Compound; System; Theory; Remark; Result
the Wulff shape of non-polar orthorhombic (Pbcn) HfO2; bare, built from the faces (001), (010), (011), (100), (101), (110), (111); r²SCAN+rVV10; not checked against measurements; "area share of the (110) faces 14 %; area share of the (111) faces 60 %; area share of the (100) faces 0.0 %; area share of the (001) faces 7 %; area share of the (010) faces 12 %; area share of the (011) faces 3 %"
Wulff shape of non-polar orthorhombic (Pbcn) ZrO2; with water at a chemical potential of -1.0 eV from a free molecule's energy at 0 K, built from the faces (001), (010), (011), (100), (101), (110), (111); r²SCAN+rVV10; "not checked against measurements; the Pbcn crystal isn't quite a minimum"; "area share of the (110) faces 40 %; area share of the (111) faces 21 %; area share of the (010) faces 0.0 %; area share of the (100) faces 7 %; area share of the (001) faces 16 %; area share of the (101) faces 8 %"
the Wulff shape of α-PbO2-type (Pbcn) SnO2; bare, built from the faces (001), (100), (110); r²SCAN+rVV10; not checked against measurements; "area share of the (110) faces 67 %; area share of the (001) faces 31 %; area share of the (100) faces 2 %"
Wulff shape of zinc blende (F-43m) AlN; bare, built from the faces (110); r²SCAN+rVV10; not checked against measurements; area share of the (110) faces 100 %